Formula; Space group; Functional; Calculated E_g^SOC [eV]
CaPtAl4Ge2; R-3m, No. 166; r²SCAN; 0.00